Computed values

| Formula | Symmetry | System | Theory | Remark | Result |
|---|---|---|---|---|---|
| rock-salt RbH | Fm-3m, #225 | neutral hydrogen vacancy (V(H)), supercell of 32 atoms | DFT (LDA) | - | net μ_spin per cell 1 μ_B; largest on-site spin moment 0.168 μ_B |
| orthorhombic CsHClF | Ima2, #46 | oxygen incorporated on the chlorine sublattice (O(Cl)), site fraction 1/8 | DFT (PBEsol) | - | net μ_spin per cell 1 μ_B |
| triclinic GaIn5P4As2 | P1, #1 | neutral phosphorus vacancy (V(P)) (site 2 of 4), supercell of 24 atoms | DFT (PBEsol) | doubtful | net μ_spin per cell 0.195 μ_B; largest on-site spin moment 0.018 μ_B |
| chalcopyrite MgGeP2 | - | neutral magnesium vacancy (V(Mg)), supercell of 32 atoms | r2SCAN+D3(BJ) | - | net μ_spin per cell 1.926 μ_B; largest on-site spin moment 0.198 μ_B |
| monoclinic Bi2Sb2S3Te3 | Cm, #8 | neutral antimony vacancy (V(Sb)) (3-fold site), supercell of 30 atoms | PBE+D3(BJ) | doubtful: the moment doesn't fit the electron count, so bands are partly filled on this k-mesh | net μ_spin per cell 0.616 μ_B; largest on-site spin moment 0.084 μ_B |
| cubic WNa2O4 | - | neutral tungsten vacancy (V(W)), supercell of 56 atoms | vdW-DF-C09 | - | net μ_spin per cell 6 μ_B; largest on-site spin moment 1.450 μ_B |
| monoclinic Al5InN6 | Cm, #8 | neutral aluminum vacancy (V(Al)) (site 3 of 5), supercell of 24 atoms | DFT (PBE) | doubtful | net μ_spin per cell 3 μ_B |
| trigonal SnSiC2 | P3m1, #156 | neutral tin vacancy (V(Sn)) (site 2 of 3), supercell of 36 atoms | DFT (PBEsol) | doubtful: the moment doesn't fit the electron count, so bands are partly filled on this k-mesh | net μ_spin per cell 1.201 μ_B; largest on-site spin moment 0.195 μ_B |
| orthorhombic GeSi3O8 | Cmmm, #65 | neutral silicon vacancy (V(Si)) (site 1 of 2), supercell of 24 atoms | DFT (PBEsol) | doubtful: the moment doesn't fit the electron count, so bands are partly filled on this k-mesh | net μ_spin per cell 3.656 μ_B; largest on-site spin moment 0.478 μ_B |
| triclinic SnCuF6 | P-1, #2 | lead incorporated on the tin sublattice (Pb(Sn)), site fraction 1/4 | LDA+U | - | net μ_spin per cell 4 μ_B; largest on-site spin moment 0.816 μ_B |
| HfZr2TiO8 | I-4 | Lu substituting for Zr (8-fold site), 25% Lu | DFT (PBEsol) | doubtful: the moment doesn't fit the electron count, so bands are partly filled on this k-mesh | net μ_spin per cell 0.778 μ_B; largest on-site spin moment 0.073 μ_B |
| tetragonal MoWO6 | P4mm, #99 | vanadium incorporated on the tungsten sublattice, site fraction 1/4 | PBE+U | doubtful | net μ_spin per cell 0.108 μ_B; largest on-site spin moment 0.010 μ_B |